asymmetric-dimer Si0.5Ge0.5(100)-p(2×2) dosed from the pristine state to 6.5 adsorbed H per nm², 1.23 nm² cell by HSE06//r²SCAN+rVV10 (remark: one random arrangement of the alloy; r2SCAN+rVV10 missed its lab check on level shifts) => highest occupied level of the slab's upper half (relative to vacuum) -5.25 eV, lowest unoccupied level of the slab's upper half (relative to vacuum) -3.40 eV
Al3Ni2 (P-3m1), vacancy-mediated germanium diffusion, on Al's site, paired with a vacancy of Al by optB86b-vdW on r²SCAN geometries (remark: not checked against measurements) => solute-vacancy binding energy (positive if they attract) 0.21 eV
amorphous Ga-Zn mixed oxide with a molar Ga-to-Zn ratio of 2:1, Ga atom (bonded to 4 O; 2.51 Å from the defect) at interstitial H (charge +1; as a hydroxyl; nearest metals Ga at 2.5 Å, Zn at 2.6 Å, Ga at 3.2 Å, Zn at 3.3 Å and Ga at 3.3 Å) by LAK on r²SCAN geometries (remark: such values missed their lab check; a learned potential made the glass; includes a lasting rearrangement of the glass) => quadrupole coupling C_Q of ⁷¹Ga -13.7 MHz
vitreous La2Si2O7, one Ne atom, at one cell's bottleneck, in a ring of 3 La, 2 Si and 5 O atoms, centred 1.39 Å from the nearest atom of the undisturbed glass, closest contact Ne to O 2.40 Å by transition-state theory on r²SCAN+rVV10 (remark: not checked against measurements; a learned potential made the glass; bonds of the glass change; the energy may include a settling of the glass; the top is approximate, as no saddle converged; uncertain by an order of magnitude or more; a real film may be far more permeable) => log10 of the permeability in mol/(m s Pa) (that cell's, dilute gas, 25 °C) -39.9, log10 of the permeability in mol/(m s Pa) (that cell's, dilute gas, 200 °C) -30.1, log10 of the permeability in mol/(m s Pa) (that cell's, dilute gas, 400 °C) -25.2, log10 of the permeability in mol/(m s Pa) (that cell's, dilute gas, 900 °C) -20.2
anatase titanium dioxide (I4_1/amd), substitutional chromium impurity at the titanium site (CrTi), net spin 1 μB at charge +1 and 2 μB at charge 0 by HISS + one-dimensional multiphonon theory with HSE06 coupling (remark: other routes probably dominate; such values missed their lab check badly, and real capture can be far faster) => direct multiphonon capture cross-section at 300 K (electron capture at charge +1) 4.9e-21 cm²
bixbyite indium oxide, substitutional aluminum impurity at the indium site neighboring a substitutional nitrogen impurity at the oxygen site (AlIn–NO), charge 0, C1 symmetry, local vibrational mode: the 3rd highest of 3, in a phonon gap by DFT-r2SCAN => share of the mode's kinetic energy (on the defect's Al) 0.25, share of the mode's kinetic energy (on an O 2.01 Å from the defect's Al) 0.16, share of the mode's kinetic energy (on the defect's N) 0.03, share of the mode's kinetic energy (on an O 1.95 Å from the defect's Al) 0.03, share of the mode's kinetic energy (on an O 1.97 Å from the defect's Al) 0.02, share of the mode's kinetic energy (on an In 2.16 Å from the defect's N) 0.02
a-Al2O3/a-SiO2 stack, O vacancy with added 2 H (charge 0; 2.2 Å into the amorphous Al2O3 from the interface; nearest its centre are H at 1.2 Å, Al at 1.7 Å and O at 1.8 Å) in a stack by PBEsol on HSE06 geometries (remark: atoms' shifts narrowly missed their lab check; one small model of the interface) => initial-state Al 2p binding-energy shift caused by the defect (one atom 1.7 Å from the defect's centre) -0.19 eV, initial-state O 1s binding-energy shift caused by the defect (one atom 1.8 Å from the defect's centre) 0.25 eV, initial-state Al 2p binding-energy shift caused by the defect (one atom 2.1 Å from the defect's centre) 0.21 eV, initial-state O 1s binding-energy shift caused by the defect (one atom 2.1 Å from the defect's centre) 0.34 eV, initial-state O 1s binding-energy shift caused by the defect (one atom 2.5 Å from the defect's centre) 0.23 eV, initial-state Al 2p binding-energy shift caused by the defect (one atom 2.6 Å from the defect's centre) 0.31 eV
clean GaN(10-10) surface with an adsorbed Mg_2 cluster, lowest form found, unreacted with the surface by HSE06+D3(BJ)//r²SCAN+rVV10 (remark: the same calculation in r2SCAN+rVV10 missed its lab check) => binding energy per atom against free atoms (positive if bound) 1.72 eV
clean Si(100) surface with the p(2×2) buckled-dimer reconstruction, one impact of a neutral 75 eV Ar atom, incident along the normal, on a line that passes 1.79 Å from Si at the top and 0.84 Å from Si 1.4 Å below the top, slab at 0 K, depths below the host's highest atom, negative above it by r²SCAN molecular dynamics (remark: one trajectory, not a mean) => gain in potential energy (at 21.9 fs) 20.91 eV, gain in potential energy (at 22.8 fs) 21.35 eV, gain in potential energy (at 67.4 fs) 31.64 eV, gain in potential energy (at 218.9 fs) 45.16 eV, gain in potential energy (at 389.9 fs) 35.82 eV, gain in potential energy (at 503.9 fs) 29.48 eV
InN (0001) surface, 2×2, In adatoms, otherwise adsorbate-free, reaction HCl(g) → Cl* + H* (dissociative adsorption; Cl goes to the In adatom and H to the In rest atom) at an adatom and the nearest rest atom (bare In and bare In), 1.30 nm² cell by r²SCAN+rVV10 (remark: this method missed its lab check on barriers; a barrierless path may exist; the path was followed in a higher electronic state) => transition-state energy (relative to the separated reactants) -0.07 eV
Sb interstitial in amorphous SiBCN with an H content of 8%, charge +2, Fermi level at mid-gap, mean over cells' lowest sites by DD-PBE0 on r²SCAN geometries (remark: not checked against measurements; the glass is a bond-switching model; the guest binds to a flaw of the glass in some cells; charge or spin leaves the guest in some cells; the glass settled further in some cells) => solution energy (against a free Sb atom) -0.09 eV
surface reaction MoOCl3_ads → MoCl3_ads + O_ads on Mo(110) with 10.7 × 10¹⁴ cm⁻² of preadsorbed H, 1.12 nm² cell by harmonic transition-state theory on optB88-vdW//rev-vdW-DF2 (remark: the same calculation in rev-vdW-DF2 missed its lab check on clean surfaces' barriers; it may split as it lands; may be too fast, as any rise to the separated fragments isn't counted) => log10 of the forward rate constant in s⁻¹ (200 °C) 9.2, log10 of the forward rate constant in s⁻¹ (300 °C) 9.8, log10 of the forward rate constant in s⁻¹ (400 °C) 10.2
titanium silicon carbide (Ti3SiC2) (P6_3/mmc), vacancy-mediated antimony diffusion, on Si's site, paired with a vacancy of Si by RPBE on r²SCAN geometries (remark: the same calculation in r2SCAN missed its lab check; diffusion in real samples may be far faster) => activation energy of diffusion with equilibrium vacancies (against bulk Si) 2.58 eV
substitutional C on an O site near the amorphous Al2O3/amorphous InGaZnO4 interface, 6.9 Å into the amorphous InGaZnO4 from interface 1 by DFT-r2SCAN (remark: one site in one model; one charge is only metastable; includes a wider rearrangement of the stack; an unsure charge correction; the same calculation in HSE06 missed its lab check) => transition level above valence band of amorphous InGaZnO4 (+6/+5) 3.58 eV
indium phosphide (InP), substitutional carbon impurity at the phosphorus site neighboring a phosphorus-on-indium antisite defect (CP–PIn), charge 0, spin 1/2, about Cs symmetry, nucleus: In with 4 P at 2.56 to 2.57 Å, 6.57 Å from the atom with the most spin by DFT-HSE06 => net spin on the atom (in its Voronoi cell) 0.009 electrons, net s spin on the atom (in its PAW sphere) 0.003 electrons, net p spin on the atom (in its PAW sphere) 0.005 electrons, net d spin on the atom (in its PAW sphere) 0.001 electrons
reactant-side complex (gas-phase protolysis, Ta(CH3)3Cl2 + HBr → Ta(CH3)3BrCl + HCl), singlet by PBE0-D3(BJ)//ωB97X-D3(BJ) (remark: not checked against measurements) => enthalpy at 298 K relative to the separated reactants -11.8 kJ/mol
bilayer of GaSe-type GaInTe2 (Te-In-Ga-Te from the bottom) on GaSe-type GaInTe2 (Te-Ga-In-Te from the bottom) in AbbA AccA stacking, sites lettered from the bottom, anions in capitals by DFT (LDA) (remark: not checked against measurements) => energy relative to AbbA BaaB stacking 87.61 meV per unit cell, interlayer spacing between the facing atomic planes 4.046 Å
a-SiOₓ (x = 1.75, Si40O70 model), reaction Si-Si + HCl → Si-Cl + H-Si of one molecule with one Si-Si bond, at one 2.34 Å bond picked as typical, with the attacked Si bonded to 3 O and 1 Si, and the leaving Si to 3 O and 1 Si at angles of 102°, 115° and 120° to the bond by PBE0-D3(BJ) on r²SCAN+rVV10 geometries (remark: the glass is a bond-switching model; the highest of 2 saddles) => calculated gap of the cell at Γ (at the transition state) 6.27 eV
Au (Fm-3m), In on Au's site at the coherent twin boundary on (111) by r²SCAN (VASP) (remark: not checked against measurements) => segregation energy (on the site nearest the fault plane, negative if bound) -0.038 eV
amorphous Ga-Zn oxide (Ga:Zn = 1:5), O atom (bonded to 1 Ga and 3 Zn at 1.90 to 2.12 Å), defect-free, quenched sample 5 by DFT-r2SCAN (remark: such values missed their lab check; a learned potential made the glass) => quadrupole coupling C_Q of ¹⁷O 3.42 MHz, field-gradient asymmetry η 0.82
HfZrO4 (Pc), La on Hf's site next to W on Hf's site, polar orthorhombic phase, Hf and Zr in alternate (001) planes, charge -2, spin 3/2, about C1 symmetry, nucleus: Hf with 7 O at 2.03 to 2.28 Å, 3.78 Å from the atom with the most spin by DFT-HSE06 (remark: hardly checked against measurements for such a metal; the isotropic part lacks core polarization) => principal ¹⁷⁷Hf hyperfine value (smallest in size) 1.49 MHz, principal ¹⁷⁷Hf hyperfine value (middle in size) 1.77 MHz, principal ¹⁷⁷Hf hyperfine value (largest in size) 1.95 MHz
polar orthorhombic (Pca21) Hf0.5Zr0.5O2 with Ge on 6.25% of the cation sites and Ce on 6.25% of the cation sites, stress-free, one quasi-random Hf14Zr14Ge2Ce2O64 cell, uniform polarization reversal through the tetragonal structure by r²SCAN+rVV10 (remark: not checked against measurements; the path passes a structure below both polar states; probably an upper bound) => switching barrier 12.9 meV per formula unit
amorphous Ga-Zn mixed oxide with a molar Ga-to-Zn ratio of 5:1, O atom (neighbours Ga at 1.82 Å (which has 4 O), Ga at 1.84 Å (4 O), Zn at 1.99 Å (4 O)), defect-free, quenched sample 5, 1 eV broadening, energy scale calibrated to ZnO's measured peak by LAK with a full core hole on r²SCAN geometries (remark: not checked against measurements; a learned potential made the glass) => peak cross-section of the O K-edge absorption (1st of 3 peaks) 1.19 Mb, peak cross-section of the O K-edge absorption (2nd of 3 peaks) 0.44 Mb, peak cross-section of the O K-edge absorption (3rd of 3 peaks) 0.40 Mb
cubic yttrium oxide (Ia-3), substitutional calcium impurity at the yttrium site neighboring a substitutional silicon impurity at the yttrium site (CaY–SiY), in its lowest form at each charge by DFT-HSE06 (remark: the pair may not be bound; its two charges lie on unlike sites or axes; not checked against measurements) => transition level above the valence band top at a hydrostatic volume change of -1.5% (0/-2) 5.106 eV, transition level above the valence band top at a hydrostatic volume change of +1.5% (0/-2) 4.915 eV, transition level above the valence band top at -2% biaxial strain in the (001) plane in the most favourable orientation (0/-2) 5.141 eV, transition level above the valence band top at +2% biaxial strain in the (001) plane in the most favourable orientation (0/-2) 4.866 eV, transition level above the valence band top at -1% strain under uniaxial stress along [110] in the most favourable orientation (0/-2) 5.000 eV, transition level above the valence band top at +1% strain under uniaxial stress along [110] in the most favourable orientation (0/-2) 4.958 eV